DFT results

We ran HISS on Sr₂Mg₂GaSn intermetallic (P2₁/m) and found that its calculated band gap is 0.00 eV.
When ZrSe (zirconium selenide) (P6₃/mmc) is calculated with LDA, the calculated band gap is 0.00 eV.
We ran r²SCAN+SOC on the (010) surface of La5IrGa2 (Pbam) (6.0 Å film) and found that its calculated band gap is 0.00 eV.
We ran PBEsol on Fe₅Si (iron silicide) (Cmmm) and found that its calculated band gap is 0.00 eV.
We ran r²SCAN+SOC on the (100) face of As2 B2 Ga1 Sb1 (Imm2) (3.5 Å slab) and found that its calculated band gap is 1.39 eV.
When the (112̄0) face of SrPd₂Al intermetallic (R3̄m) (8.7 Å slab) is calculated with HSE06, the calculated band gap is 0.00 eV.
When Cu₂ZrTe₃ (copper zirconium telluride) (C2/m) is calculated with PBEsol, the calculated band gap is 0.00 eV.
We ran r²SCAN on Mg3AgCu2 (P4/mmm) and found that its calculated band gap is 0.00 eV.